First-principles data

DFT (PBEsol) gives MgNbRh2 in P4/mmm, No. 123 an elastic stiffness coefficient c13 of 132.7 GPa, an elastic stiffness coefficient c33 of 173.1 GPa, an elastic stiffness coefficient c44 of 80.41 GPa, an unscreened plasma energy averaged over polarisation directions of 5.384 eV, an intraband plasma frequency ωp (E ∥ ab) of 4.787 eV and a c-axis unscreened plasma energy of 6.413 eV.
optB88-vdW gives InGa2AlSb4 in P-42m, No. 111 (remark: without LO-TO splitting) a highest-frequency Γ mode without LO–TO splitting of 285 cm^-1.